Calculated properties

Compound; Space group; Functional; Mean distance from Ca to its 2 nearest neighbours [Å]
CaMg3C8; Immm, No. 71; r²SCAN; 2.382
SrCa4Bi2O2; Pmm2; HSE; 2.401